Within PBEsol, HfPdZn4 in #191 is found to have an elastic stiffness constant C33 of 214.9 GPa, an elastic stiffness constant C44 of 45.27 GPa, a direction-averaged Drude plasma frequency of 4.676 eV, an intraband plasma energy for polarisation parallel to the basal plane of 4.373 eV, an intraband plasma frequency ωp (E ∥ c) of 5.231 eV and a product of resistivity and electron mean free path, averaged over directions of 16.16 10⁻¹⁶ Ω m².
Hf3Zn2In in #123 (ε = +1% along [001], all other strain components zero) was studied in HSE06, where its N(E) within ~0.2 eV of EF equals 0.626 states/eV per atom, its strain energy Es equals 0.978 meV atom⁻¹ and its longitudinal stress in uniaxial tension (+) or compression (−) equals 1.506 GPa.
Sc2S in #129 ((100) plane strained biaxially by +1.5%) was studied in PET-OMat-S (machine-learned potential), where its strain energy Es equals 2.775 meV atom⁻¹ and its half-trace of the in-plane stress tensor (compression negative) equals 1.448 GPa.
CsZnSb in #194 was studied in PBEsol, where its directionally averaged hole effective mass (harmonic mean) equals 0.080 m0, its VRH shear modulus G equals 17.98 GPa, its Hill Young's modulus EH equals 44.13 GPa, its elastic stiffness constant C11 equals 71.15 GPa and its elastic stiffness constant C12 equals 22.84 GPa.
Within PBEsol, Na2RbRhCl6 in #146 is found to have a bulk modulus B0 of 14 GPa.
RbTlAu2I4 in #23 was studied in TASK, where its average electron effective mass equals 2.28 m0.
ordered Cd0.75Zn0.25Se0.25Te0.75 in #160 ((10-10) plane strained biaxially by -0.75%) was studied in PBEsol, where its lowest optical-branch frequency at the BZ center (negative for an imaginary mode) equals 23.06 cm⁻¹.
Ni3N in #187 (lattice fixed to that of Mn3N) was studied in v2-sregTM, where its N(E) within ~0.2 eV of EF equals 0.668 states/eV per atom, its Fermi velocity averaged over the Fermi surface equals 2.707 10⁵ m/s, its spin polarization P close to the Fermi level equals -41.93 % and its largest local spin magnetic moment μ_spin equals 0.590 μ_B.